Computed values

formula; symmetry; observed; method; remark; result
Sr2Pt4Sn3Si; P-4m2; -; r2SCAN; -; "absorption of a small sphere in water (400 to 700 nm) 31 μm²/μm³; absorption of a small sphere in water (700 to 1350 nm) 5.1 μm²/μm³"
YZnF5; C2/c; -; r2SCAN; -; "shear modulus 35.0 GPa; Young's modulus 93.7 GPa; Poisson ratio 0.34; density 4.08 g/cm³; hydrostatic bulk modulus 96.4 GPa; universal anisotropy index 3.1"
ordered Bi2Se0.5S2.5; C2/m; -; r²SCAN+rVV10; -; elastic constant (C46) -7.9 GPa
K2PbP4O12; I-4; -; r2SCAN; -; "electron mass (in the ab plane) 3.7 m_e; electron mass (along c) 2.2 m_e"
Sm2HfS5; Pnma; -; r2SCAN; 4f levels left out; calculated band gap 1.4 eV
Cs4CaU3O12; Im-3m; -; r²SCAN shifted to the HSE06 gap+SOC; -; "refractive index at long wavelengths 2.04; electronic permittivity 4.16; refractive index at 589 nm 2.11; Abbe number 20; onset of direct absorption at 1 per μm 3.36 eV; calculated onset above band gap 0.26 eV"
AgAu8Ga6; R-3; -; r2SCAN; -; "interband ε2 (0.5 eV) 81; interband ε2 (0.75 eV) 55; interband ε2 (1 eV) 43; interband ε2 (1.25 eV) 38; interband ε2 (1.5 eV) 30; interband ε2 (2 eV) 14"
TiNb2O7; Cm; TiNb2O7 (monoclinic, C2/m): density = 4.34 g/cm³; r2SCAN; -; "energy above hull 8 meV/atom; cohesive energy 6.76 eV/atom; density 4.29 g/cm³"
La3IrBiO; P21/m; -; r²SCAN+rVV10; -; "interband ε2 (3 eV) 11; interband ε2 (5 eV) 7.6"
ScNbZn17; R3m; -; r2SCAN; -; "quadrupole coupling size (Nb) 11.9 MHz; highest NQR line (Nb) 1.99 MHz"
PuSe2; P4/nmm; -; r2SCAN; -; "width of hyperbolic range 0.90 eV; mean interband ε2 from 800 to 2500 nm 11"
FeAl6Ge2; P-62m; -; r2SCAN; -; "electrons per atom (filled shells, Ge 4p) 3.1; band centre from the Fermi level (filled shells, Ge 4p) -3.75 eV"